Calculated properties

Calculations on a free-standing 0.94 nm diameter [110] nanowire of titanium trialuminide (space group I4/mmm, no. 139) (D0₂₂ structure, 24 atoms per repeat, Al18Ti6) with RPBE on rescaled r2SCAN geometries yield a density of states at the Fermi level of 0.651 states/(eV atom).
Calculations on a free-standing 0.83 nm diameter [100] nanowire of triniobium aluminide (space group Pm-3n, no. 223) (16-atom Al4Nb12 repeat unit) with PBEsol on rescaled r2SCAN geometries yield a density of states at the Fermi level of 0.977 states/(eV atom).
With PBEsol, we obtain for randomly placed Br atoms on Al sites in aluminium (space group Fm-3m, no. 225) (concentration of 5.8 per 100 host sites) (remark: the lattice partly rebuilt itself on relaxing; a cell changed shape, which a film might not allow) a density of states at the Fermi level of 0.41 states/(eV atom).
With r2SCAN on PBEsol geometries, we obtain for randomly placed Cu atoms on Mo sites in molybdenum (space group Im-3m, no. 229) (concentration of 6.0 per 100 host sites) a density of states at the Fermi level of 0.57 states/(eV atom).